1. As₄O₂SeS₃ (P1): HISS (remark: doubtful: it includes the strain energy of another functional's geometry) As₂OS₂–As₂OSe₂ mixing energy (P1 endmembers as reference) 5.999 meV per atom
2. As₄O₂Se₃S (P1): r2SCAN+D4 (remark: doubtful: it includes the strain energy of another functional's geometry) As₂OS₂–As₂OSe₂ mixing energy (P1 endmembers as reference) 17.77 meV per atom